Calculated properties

Formula; Space group; Theory; Formation energy per atom [eV per atom]
cubic TbMgAl6; Fm-3m, cubic; DFT (r2SCAN); -0.17